Calculated properties

1. AuNi₅Pd₂ (space group Cmmm): r²SCAN density 11.48 g/cm³, mean distance to the nearest neighbour 2.548 Å, lattice constant a 5.313 Å, lattice constant b 7.173 Å, lattice constant c 5.340 Å, mean distance from Ni to its 12 nearest neighbours 2.616 Å
2. NiGe (space group P213): r²SCAN density 8.555 g/cm³, mean distance to the nearest neighbour 2.424 Å, lattice constant a 4.672 Å, mean distance from the Ge site to its 7 nearest neighbours 2.504 Å